monoclinic hafnium(IV) oxide (space group P21/c), cobalt at an interstitial site, total magnetic moment 1 μB for q = -2 and 0 μB for q = -3; HISS + one-dimensional multiphonon theory with HSE06 coupling (remark: one charge is never the lowest (negative U); may be a broken-symmetry spin state; other routes probably dominate; such values missed their lab check badly, and real capture can be far faster); electron trapping cross-section at 300 K, direct multiphonon mechanism, trap charge -2 before capture 4.9e-22 cm²